DFT results

| formula | case | method | remark | kinetic energy Ek of He after scattering from the surface [eV] | fraction of incident energy retained by the reflected He [%] | polar exit angle θf of scattered He, measured from the normal [deg] | angle through which the reflected He projectile is deflected from its original direction [deg] |
|---|---|---|---|---|---|---|---|
| bare W(100) | one impact of a neutral 8 eV He atom, incident along the normal, on a line that passes 1.18 Å from W at the top and 1.79 Å from W at the top, slab at 0 K | r2SCAN molecular dynamics | not checked against measurements; one trajectory, not a mean | 7.37 | 92.2 | 17 | 163 |